DFT results

[PET-OMat-S (machine-learned potential)] Fe2CoAl2Ga2 [Fmmm], 1 + 1 superlattice: elastic Debye temperature = 529.1 K
[DFT-PBEsol] Ba2CuAgSb2 [P-6m2], (1+1) SL: elastic Debye temperature = 226.1 K
[MACE-MPA-0 (machine-learned potential)] GdLuCu2Si2 [P-3m1], (1+1) SL: elastic Debye temperature = 327.4 K
[DFT-PBEsol] Ti2TaNbBi2 [P4mm], 1 + 1 superlattice: elastic Debye temperature = 311.1 K
[DFT-PBEsol] BaSrFe2Co2P4 [C222], (1+1) SL: elastic Debye temperature = 437.5 K
[DFT-PBEsol] Pd3CuAgSb [Pmma], 2 + 2 superlattice: elastic Debye temperature = 274.7 K
[PET-OMAD-S (machine-learned potential)] Cu2CdGeSe2S2 [Fmm2], 1 + 1 superlattice: elastic Debye temperature = 258.4 K
[MACE-MPA-0 (machine-learned potential)] Ca2Co2SnSi [P4mm], (1+1) SL: elastic Debye temperature = 320.7 K